First-principles data

adsorbed nickel cluster of 4 atoms on the clean Ti-terminated TiN(111) surface, putative global minimum, unreacted with the surface
functional: RPBE
remark: the same calculation in r2SCAN+rVV10 missed its lab check; the program warned about an electronic state; the slab's magnetism may be an artefact
cluster binding energy per atom vs. separated adatoms on the surface (positive = bound): 0.17 eV
energy cost of splitting off one atom as an isolated adatom: 0.19 eV
formation energy per metal atom (reference: bulk metal): -0.19 eV
Eb/n relative to isolated gas-phase atoms (positive = bound): 4.32 eV
ΔE of fission into supported clusters of size 2 and 2: 0.38 eV

Ir2 cluster adsorbed on Si(110) with 1 ML H (H to top Si atom ratio of 1:1), most stable structure found, including reactions with the surface
functional: PBEsol
remark: the same calculation in r2SCAN+rVV10 missed its lab check; it reacts with the surface, and a lower structure may well be missing
cluster binding energy per atom vs. separated adatoms on the surface (positive = bound): 0.82 eV
formation energy per metal atom (reference: bulk metal): 0.90 eV
Eb/n relative to isolated gas-phase atoms (positive = bound): 7.47 eV

palladium cluster containing 6 atoms on alpha-cristobalite SiO₂(101), single silanol density 4.9 per nm², putative global minimum, unreacted with the surface
functional: rev-vdW-DF2
remark: the same calculation in r2SCAN+rVV10 missed its lab check; may include a change of the surface itself
cluster binding energy per atom vs. separated adatoms on the surface (positive = bound): 1.06 eV
energy cost of splitting off one atom as an isolated adatom: 1.55 eV
formation energy per metal atom (reference: bulk metal): 1.81 eV
Eb/n relative to isolated gas-phase atoms (positive = bound): 2.21 eV
ΔE of fission into supported clusters of size 4 and 2: 2.42 eV

a 5-atom Sn cluster on Ru(0001), lowest form found, unreacted with the surface
functional: r2SCAN+rVV10
remark: this method missed its lab check
cluster binding energy per atom vs. separated adatoms on the surface (positive = bound): 0.17 eV
Eb/n relative to isolated gas-phase atoms (positive = bound): 4.87 eV
ΔE of fission into supported clusters of size 3 and 2: 0.26 eV